Fe6TlGe [P4/mmm]
functional: r2SCAN
remark: without LO-TO splitting
highest Γ-point phonon frequency: 280 1/cm

LuScNb2O8 [I-4m2]
functional: PBEsol
remark: without LO-TO splitting
highest Γ-point phonon frequency: 923 1/cm